Simulation summary

formula	space group	system	method	bond angle Si-F-Ga [degrees]
4H-SiC	P63mc	F on C's site next to Ga on Si's site, 4H polytype, charge 0, Cs symmetry, atom: the defect's F, with 1 Si and 1 Ga as neighbours	DFT (r2SCAN)	145